Simulation summary

trigonal Pd2AuTe6 (palladium gold telluride) (No. 162) by HSE06 -> near-Fermi-level density of states (DOS, window half-width ≈ 0.2 eV) 0.440 states/eV per atom
monoclinic Y4Si5Ge3 (No. 5) by r²SCAN -> calculated band-gap energy 0.00 eV
MgB2SiN4 (I-42m) by r²SCAN -> electron effective mass m* 0.42 m0
trigonal MgPb3Sn2Te6 (magnesium lead tin telluride) (No. 156) by PBEsol -> lowest optical-branch frequency at the BZ center (negative for an imaginary mode) 30.08 cm-1
tetragonal SnGeSe (No. 129) by PET-MAD-S 1.6 (machine-learned potential) -> lowest optical-branch frequency at the BZ center (negative for an imaginary mode) -107.2 cm-1
hexagonal CoNi3SiGe (No. 187) by PBEsol -> calculated band-gap energy 0.00 eV
cubic LiCu3ZrTe4 (lithium copper zirconium telluride) (No. 215) by LAK -> median energy of optical transitions 4.192 eV
rhombohedral NaYO2 (sodium yttrium oxide) (No. 166) by PBEsol (remark: doubtful) -> hole effective mass mh* harmonically averaged over directions 1.052 m0
hexagonal NbB2, (10-10) in-plane biaxial strain of +3.6%, no out-of-plane cell relaxation by PBEsol -> calculated band-gap energy 0.00 eV; vs experiment: unstrained NbB2 (AlB2 type, P6/mmm): band gap = 0 eV (a metal, no gap)
tetragonal Co-Rh-Pt compound CoRh6Pt (No. 123) by HSE06 -> net spin moment 0.00 Bohr magnetons per atom
TiCoNi2 (P4/mmm) by mBEEF -> mean atomic volume 11.3 Å³/atom
hexagonal Tl4SiC4 (No. 186) by r²SCAN -> mean atomic volume 17.4 Å³/atom
cubic Nb-Rh-Al compound NbRh4Al (No. 216), at the lattice parameters of NbCo4Al by PET-OMat-S (machine-learned potential) -> Voigt–Reuss–Hill shear modulus 184.4 GPa, Young's modulus (Voigt–Reuss–Hill average) 502.4 GPa, stiffness matrix element C11 802.0 GPa, stiffness matrix element C12 510.2 GPa, stiffness matrix element C44 215.6 GPa, Poisson's ratio from the Hill-averaged bulk and shear moduli 0.362
tetragonal Co-Au-Sn compound Co2AuSn (No. 123), (100)-plane biaxial strain: -2% by PBEsol+DMFT -> largest long-lived d-shell local moment in the paramagnetic state 0.546 μ_B, largest unscreened (instantaneous) d-shell local moment 1.470 μ_B, quasiparticle mass enhancement 1.953
trigonal MgAl2HfO6 (magnesium aluminum hafnium oxide) (No. 164) by HSE06+BSE -> spectral reflectance at 589 nm 9.113 %, refractive index n (λ = 589 nm) 1.865
rhombohedral Zn3Sb2 (zinc antimonide) (No. 167) by OFR2 -> calculated band-gap energy 0.00 eV